DFT results

| Crystal | Space group | Case | Functional | Remark | Result |
|---|---|---|---|---|---|
| Sn2Si3 | No. 166 | - | r²SCAN | - | a-axis length 4.174 Å; unit-cell parameter c 51.17 Å; calculated density 4.152 g cm⁻³; mean distance to the closest neighbouring atom 2.485 Å |
| SrCaCdI6 | No. 149 | - | LDA | - | K_0 15 GPa |
| B2NP | No. 31 | uniaxial strain ∥ [010]: -0.75% | r²SCAN | - | min. optical phonon freq. at Γ (imag. as negative) 239.6 cm^-1; isotropic average of the lattice thermal conductivity tensor at room temperature 53.94 W/(m K); orientation-averaged phonon thermal conductivity at room temperature for isotopically pure material 56.71 W/(m K) |
| Hf2Ru6C | No. 225 | - | vdW-DF-cx | - | theoretical E_g 0.00 eV |
| Sr2STe | No. 123 | - | SG4 | - | average volume per atom 31.7 Å³ per atom |
| Hf3Se3S2Te | No. 1 | - | r2SCAN+rVV10 | - | a-axis length 6.485 Å; b lattice parameter 6.486 Å; unit-cell parameter c 7.309 Å; calculated density 6.933 g cm⁻³; mean distance to the closest neighbouring atom 2.617 Å |
| BaCaZnSb2 | No. 36 | constrained to the BaCaZnBi2 lattice | HSE | - | theoretical lowest direct band-gap energy E_dir 0.793 eV |
| Sr2ZnAl3 | No. 8 | - | HSE | doubtful: it includes the strain energy of another functional's geometry | enthalpy of formation -0.27 eV per atom |
| BaMg2AgGe | No. 107 | - | r²SCAN | - | enthalpy of formation -0.41 eV per atom |
| Ag3NiAl4 | P4/mmm | - | GGA-PBEsol | without LO-TO splitting | ω_max(Γ) 334 cm^-1 |
| Cs2SeF2BrCl3 | No. 42 | - | rMS-RPBEl | - | enthalpy of formation -1.41 eV per atom |
| WCu2Ni | No. 47 | - | SOGGA | - | DOS within ~0.2 eV of E_F 0.676 states/eV per atom; modulus of rigidity (Hill average) 67.67 GPa; VRH Young's modulus 184.6 GPa; ν_VRH 0.364; longitudinal acoustic velocity (polycrystalline average) 5.007 km/s; transverse acoustic velocity v_T in polycrystalline form 2.314 km/s |
| Ta3Nb2W | No. 65 | - | GGA-PBEsol | - | DOS within ~0.4 eV of E_F 1.165 states/eV per atom; modulus of rigidity (Hill average) 60.36 GPa; VRH Young's modulus 165.5 GPa; largest normal-mode wavenumber at the simulation cell's Brillouin-zone center 210.5 cm^-1; energy of mixing ΔE_mix (reference states: Nb5W and Ta5W, both in space group Cmmm) -6.638 meV/atom; ν_VRH 0.371 |
| MgLa2Y | No. 99 | (001) biaxial strain, ε = +1.6% | r²SCAN | - | min. optical phonon freq. at Γ (imag. as negative) 60.98 cm^-1 |
| Nb2Pt | No. 129 | - | r2SCAN+SOC | - | DOS within ~0.4 eV of E_F 0.782 states/eV per atom |
| LiBaAs | No. 129 | - | HSE | - | a-axis length 4.654 Å; unit-cell parameter c 7.249 Å; calculated density 4.636 g cm⁻³; mean distance to the closest neighbouring atom 2.927 Å |